gamma-molybdenum monocarbide (P-6m2, hexagonal), silicon on the carbon site (Si<sub>C</sub>), 1 of 18 replaced
functional: BLYP
near-Fermi-level density of states (DOS, window half-width ≈ 0.4 eV): 0.266 states/eV per atom

RuCu8 (I4/mmm)
functional: HSE06
heat of formation: 0.2 eV/atom

brownmillerite-type dicalcium aluminate, phosphorus on the oxygen site (P<sub>O</sub>) (site 3 of 3), 1 of 20 replaced
functional: r²SCAN+D3(BJ)-ATM
substitution energy: 7.5 eV

CaMg<sub>3</sub>Al<sub>8</sub> (P3m1, trigonal), neutral missing aluminum atom (v<sub>Al</sub>) (site 4 of 4), 36-atom supercell
functional: HSE12s
near-Fermi-level density of states (DOS, window half-width ≈ 0.4 eV): 0.394 states/eV per atom

Ti<sub>2</sub>NbSb, (110)-oriented slab, thickness t ≈ 10 Å (ordered-cell indices), Bi substitution at the outermost Sb sites
functional: r2SCAN
work function φ: 4.2 eV

Sr<sub>2</sub>CdSb<sub>2</sub> (Cmc2<sub>1</sub>, orthorhombic), (100) surface, 4.7 Å thick
functional: r²SCAN+SOC
remark: doubtful: it includes the strain energy of another functional's geometry
surface energy σ: 0.7 J/m2

Sc3AsTe (P21/m), (100) surface, 12.8 Å film
functional: PBEsol
near-Fermi-level density of states (DOS, window half-width ≈ 0.2 eV): 1.034 states/eV per atom

cubic perovskite BaNbO<sub>3</sub> (Pm-3m, cubic), rubidium on the barium site (Rb<sub>Ba</sub>), 1 of 8 replaced
functional: optB88-vdW
remark: doubtful: it includes the strain energy of another functional's geometry
substitution energy: 1.3 eV

RuPt (R-3m, rhombohedral), neutral platinum-on-ruthenium antisite defect (Pt<sub>Ru</sub>), supercell of 32 atoms, under platinum-rich conditions
functional: OFR2
remark: doubtful: it includes the strain energy of another functional's geometry
defect formation enthalpy ΔH<sub>f</sub>: -0.2 eV

TiCoNiCu (P4mm, tetragonal), (110) surface, 4.2 Å thick
functional: LDA
remark: doubtful
net magnetization: 0.0 μB per atom

copper indium sulfide (CuInS<sub>2</sub>) (R3m, rhombohedral), nitrogen on the sulfur site (N<sub>S</sub>) (next to 1 Cu and 3 In), 1 of 14 replaced
functional: r²SCAN+SOC
substitution energy: 1.3 eV

MgScCu<sub>2</sub> (P4/mmm, tetragonal), zinc on the copper site (Zn<sub>Cu</sub>), 1 of 16 replaced
functional: TASK
near-Fermi-level density of states (DOS, window half-width ≈ 0.4 eV): 0.445 states/eV per atom